(10-10) BiY4Mg3 surface (space group R-3m), 7.7 Å slab by HSE06 => density of states within about 0.2 eV of the Fermi energy 0.817 states/eV per atom
HfN (space group P63/mmc) by HISS (remark: doubtful) => average Fermi velocity 6.376 10⁵ m/s
ScLa3O6 (space group R-3), neutral Sc vacancy defect (Vac_Sc) (site 1 of 2), periodic cell with 40 atoms by r²SCAN => calculated maximum bandgap in the neighbourhood of the Fermi energy 4.439 eV, calculated energy gap between occupied and unoccupied states 0.000 eV
Ce2O2S (space group P-3m1), (11-20) surface, 3.9 Å film by PBEsol+SOC => density of states within about 0.2 eV of the Fermi energy 2.751 states/eV per atom, largest local magnetic moment (spin contribution) 0.836 μ_B, maximum absolute local orbital moment 0.772 μ_B